First-principles data

r2SCAN meta-GGA gives intermetallic Hf2In (I4/mmm) a reflectance at 450 nm of 50 %, a reflectance at 550 nm of 55 %, a reflectance at 633 nm of 54 % and a reflectance at 650 nm of 54 %.